| compound | system | functional | zero-point energy [eV] |
|---|---|---|---|
| gaseous Sn(OAc)2 | name: bis(acetato)tin | ωB97X-D3(BJ) | 2.803 |